DFT results

With DD-PBE0 on HSE06 geometries, we obtain for a pair made of hafnium-site zirconium and hafnium-site lanthanum (Zr_Hf–La_Hf) in m-HfO₂ (charge +1, spin 1, about C1 symmetry, nucleus: O with 1 Zr at 2.09 Å, 2 Hf at 2.11 to 2.25 Å and 1 O at 2.29 Å, 2.29 Å from the atom with the most spin) an isotropic ¹⁷O hyperfine coupling a of -25.3 MHz, an axial ¹⁷O hyperfine coupling b (A∥ = a + 2b) of -34.8 MHz, a quadrupole coupling eQVzz/h of ¹⁷O of -7.16 MHz and a net spin on the atom (in its Voronoi cell) of 0.436 electrons.